Task: estimate the HSE result for an N vacancy near the Si3N4/polar-Al0.25Ga0.75N interfaces (2.3 Å into the amorphous Si3N4 from interface 2, the N face, (000-1), of Al0.25Ga0.75N against Si3N4, at a site bonded to 3 Si) (remark: one site in one model; a metastable level; the glass itself may hold the carrier; a nearby site is lower; a lower state of another sort isn't counted; the defect moves or rebonds away from this site; this method missed its lab check).
Answer: (+1/0) charge transition level above the VBM of Al0.25Ga0.75N 3.04 eV, distance below the Al0.25Ga0.75N CBM of the Fermi level at which charge states +1 and 0 have equal formation energy 0.68 eV, +1/0 CTL referenced to the VBM of amorphous Si3N4 2.46 eV and (+1/0) charge transition level below the CBM of amorphous Si3N4 1.98 eV